Computed values

A surface Al atom (bonded to 3 N, and to F of the adsorbate; 0.1 Å above the adsorbate-free surface's top heavy atom; Al-N 1.88 to 1.95 Å, Al-adsorbate F 1.66 Å; one of 2 alike) beside reacted WF6 (split into F4W (on Al and N) and 2 × F (on Al)) on clean (10-10)-oriented AlN surface (adsorbed at an areal density of 1.08/nm²) was studied in HSE06 ΔSCF on r2SCAN+rVV10 geometries (remark: its lab check passed, but had no case like this; its calibration, in a metal, may not carry over; other products may be lower), where its Al 2p3/2 core-level binding energy (CLBE, from the surface's pre-adsorption vacuum level, aligned to one measured peak) equals 78.03 eV. A Cl atom (bonded to Si of the surface) of reacted SiHCl3 (split into Cl2HSi (on Ge) and Cl (on Si)) on clean Si0.5Ge0.5(100)-p(2×2) with buckled dimers (adsorbed at an areal density of 0.82/nm²) was studied in HSE06 ΔSCF on r2SCAN+rVV10 geometries (remark: not checked against measurements; one random arrangement of the alloy; other products may be lower), where its Cl 2p3/2 core-level shift with respect to Si-bound Cl in gaseous SiHCl3 equals -2.75 eV. the gas-phase dissociation YHEt2 → YHEt + C2H5 was studied in B2GP-PLYP-D3(BJ)//ωB97X-D3(BJ) (remark: not checked against measurements), where its bond dissociation energy at 0 K equals 2.78 eV. The reaction MoCl5 → MoCl4* + Cl* (opening one of the surface's Si-N bonds) on amorphous Si3N4 surface with 4.3 F atoms and 4.3 NH groups per nm² (supercell area 1.16 nm², p_gas = 10 Pa) was studied in transition-state theory on rev-vdW-DF2//r2SCAN+rVV10 (remark: this method missed its lab check on sticking probabilities; its edge-sharing tetrahedra may be unusually reactive; one patch of a glass that a learned potential made; the product can fall back, so it assumes a further step that takes 1 s; the slab has a lower form; with estimated vibrations), where its lg(r_net / s⁻¹) per site, competing pathways excluded, T = 150 °C equals -4.8, its lg(r_net / s⁻¹) per site, competing pathways excluded, T = 250 °C equals -6.5, its lg(r_net / s⁻¹) per site, competing pathways excluded, T = 350 °C equals -7.6 and its lg(r_net / s⁻¹) per site, competing pathways excluded, T = 450 °C equals -8.5.